Relaxed structures from a DFT study of these cases:
- interstitial O in Al2Lu (Fd-3m)
- interstitial O next to a vacancy of Lu in Al2Lu (Fd-3m)
- interstitial O next to a vacancy of Al in Al2Lu (Fd-3m)

They can include metastable forms and reference structures, such as a clean host or a free molecule. Learned potentials proposed many of the starting structures, and made any amorphous part.

A periodic cell (Al127Lu64O), relaxed in r2SCAN:
192
Lattice="0 -15.4073 0 -15.4073 0 0 0 0 -15.4073" pbc="T T T"
Lu -3.844 -15.403 -15.403
Lu -3.853 -7.686 -15.405
Lu -7.696 -3.85 -15.406
O -1.642 -14.945 -14.945
Al -12.579 -12.564 -14.472
Al -4.809 -12.512 -14.451
Al -6.744 -14.445 -14.445
Al -10.618 -10.616 -14.444
Al -2.894 -10.574 -14.445
Al -8.672 -8.673 -14.448
Al -0.967 -8.651 -14.446
Al -14.442 -6.735 -14.444
Al -6.744 -6.74 -14.443
Al -12.511 -4.82 -14.443
Al -4.814 -4.807 -14.439
Al -10.584 -2.895 -14.444
Al -2.863 -2.877 -14.43
Al -0.829 -1.073 -14.371
Al -8.663 -0.966 -14.444
Lu -9.653 -13.493 -13.493
Lu -13.49 -9.641 -13.494
Lu -5.782 -9.626 -13.483
Lu -9.628 -5.783 -13.482
Lu -1.918 -5.767 -13.48
Lu -5.77 -1.922 -13.476
Lu -1.969 -13.446 -13.446
Lu -13.451 -1.973 -13.447
Al -12.579 -14.472 -12.564
Al -14.487 -12.575 -12.575
Al -4.809 -14.451 -12.512
Al -6.745 -12.523 -12.523
Al -8.674 -10.601 -12.527
Al -0.972 -10.579 -12.516
Al -10.598 -8.677 -12.526
Al -2.892 -8.657 -12.516
Al -12.517 -6.75 -12.519
Al -4.815 -6.739 -12.516
Al -14.432 -4.825 -12.503
Al -6.741 -4.815 -12.516
Al -8.662 -2.891 -12.515
Al -0.97 -2.912 -12.457
Al -10.596 -0.974 -12.517
Al -2.901 -1.042 -12.422
Lu -11.562 -11.565 -11.565
Lu -7.708 -7.708 -11.556
Lu 0.001 -7.703 -11.562
Lu -7.708 -0.001 -11.561
Lu -3.87 -11.543 -11.543
Lu -11.546 -3.866 -11.546
Lu -3.856 -3.874 -11.532
Lu -0.007 -0.03 -11.464
Al -10.618 -14.444 -10.616
Al -2.894 -14.445 -10.574
Al -8.674 -12.527 -10.601
Al -0.972 -12.516 -10.579
Al -14.442 -10.619 -10.619
Al -6.75 -10.595 -10.595
Al -12.521 -8.679 -10.601
Al -4.82 -8.667 -10.594
Al -10.592 -6.751 -10.594
Al -2.894 -6.746 -10.584
Al -8.666 -4.821 -10.591
Al -0.954 -4.835 -10.57
Al -14.44 -2.902 -10.57
Al -6.743 -2.895 -10.585
Al -12.515 -0.977 -10.587
Al -4.827 -0.967 -10.573
Lu -13.49 -13.494 -9.641
Lu -5.782 -13.483 -9.626
Lu -9.631 -9.636 -9.636
Lu -1.93 -9.632 -9.632
Lu -13.477 -5.789 -9.625
Lu -5.782 -5.782 -9.626
Lu -9.629 -1.93 -9.628
Lu -1.931 -1.944 -9.59
Al -8.672 -14.448 -8.673
Al -0.967 -14.446 -8.651
Al -10.598 -12.526 -8.677
Al -2.892 -12.516 -8.657
Al -12.521 -10.601 -8.679
Al -4.82 -10.594 -8.667
Al -14.445 -8.675 -8.675
Al -6.745 -8.668 -8.668
Al -8.667 -6.744 -8.668
Al -0.963 -6.75 -8.666
Al -10.59 -4.82 -8.665
Al -2.889 -4.821 -8.657
Al -12.511 -2.894 -8.657
Al -4.819 -2.892 -8.656
Al -6.751 -0.968 -8.661
Al -14.441 -0.971 -8.65
Lu -3.853 -15.405 -7.686
Lu -7.708 -11.556 -7.708
Lu 0.001 -11.562 -7.703
Lu -11.551 -7.708 -7.708
Lu -3.855 -7.704 -7.704
Lu -15.402 -3.859 -7.69
Lu -7.704 -3.854 -7.701
Lu -11.558 -0.001 -7.703
Al -10.592 -10.594 -6.751
Al -14.442 -14.444 -6.735
Al -6.744 -14.443 -6.74
Al -12.517 -12.519 -6.75
Al -4.815 -12.516 -6.739
Al -2.894 -10.584 -6.746
Al -8.667 -8.668 -6.744
Al -0.963 -8.666 -6.75
Al -14.439 -6.745 -6.745
Al -6.743 -6.74 -6.74
Al -12.512 -4.816 -6.738
Al -4.817 -4.817 -6.737
Al -10.586 -2.894 -6.738
Al -2.889 -2.892 -6.73
Al -8.669 -0.963 -6.741
Al -0.96 -0.963 -6.728
Lu -9.628 -13.482 -5.783
Lu -1.918 -13.48 -5.767
Lu -13.477 -9.625 -5.789
Lu -5.782 -9.626 -5.782
Lu -9.628 -5.779 -5.779
Lu -1.925 -5.777 -5.777
Lu -13.476 -1.923 -5.778
Lu -5.778 -1.924 -5.775
Al -12.511 -14.443 -4.82
Al -4.814 -14.439 -4.807
Al -14.432 -12.503 -4.825
Al -6.741 -12.516 -4.815
Al -8.666 -10.591 -4.821
Al -0.954 -10.57 -4.835
Al -10.59 -8.665 -4.82
Al -2.889 -8.657 -4.821
Al -12.512 -6.738 -4.816
Al -4.817 -6.737 -4.817
Al -14.437 -4.814 -4.814
Al -6.741 -4.814 -4.814
Al -8.663 -2.89 -4.815
Al -0.955 -2.888 -4.812
Al -10.587 -0.964 -4.818
Al -2.89 -0.959 -4.817
Lu -11.546 -11.546 -3.866
Lu -3.856 -11.532 -3.874
Lu -15.402 -7.69 -3.859
Lu -7.704 -7.701 -3.854
Lu -11.549 -3.851 -3.851
Lu -3.857 -3.855 -3.855
Lu -7.696 -15.406 -3.85
Lu -15.397 -0.002 -3.84
Al -10.584 -14.444 -2.895
Al -2.863 -14.43 -2.877
Al -8.662 -12.515 -2.891
Al -0.97 -12.457 -2.912
Al -14.44 -10.57 -2.902
Al -6.743 -10.585 -2.895
Al -12.511 -8.657 -2.894
Al -4.819 -8.656 -2.892
Al -10.586 -6.738 -2.894
Al -2.889 -6.73 -2.892
Al -8.663 -4.815 -2.89
Al -0.955 -4.812 -2.888
Al -14.427 -2.882 -2.882
Al -6.735 -2.887 -2.887
Al -12.503 -0.964 -2.89
Al -4.805 -0.959 -2.883
Lu -13.451 -13.447 -1.973
Lu -1.927 -1.973 -1.973
Lu -5.77 -13.476 -1.922
Lu -9.629 -9.628 -1.93
Lu -1.931 -9.59 -1.944
Lu -13.476 -5.778 -1.923
Lu -5.778 -5.775 -1.924
Lu -9.618 -1.93 -1.93
Al -0.829 -14.371 -1.073
Al -8.663 -14.444 -0.966
Al -10.596 -12.517 -0.974
Al -2.901 -12.422 -1.042
Al -12.515 -10.587 -0.977
Al -4.827 -10.573 -0.967
Al -6.751 -8.661 -0.968
Al -14.441 -8.65 -0.971
Al -8.669 -6.741 -0.963
Al -0.96 -6.728 -0.963
Al -10.587 -4.818 -0.964
Al -2.89 -4.817 -0.959
Al -12.503 -2.89 -0.964
Al -4.805 -2.883 -0.959
Al -6.736 -0.962 -0.962
Al -14.402 -0.943 -0.943
Lu -7.708 -11.561 -0.001
Lu -0.007 -11.464 -0.03
Lu -11.558 -7.703 -0.001
Lu -15.397 -3.84 -0.002
Lu -11.523 -0.015 -0.015
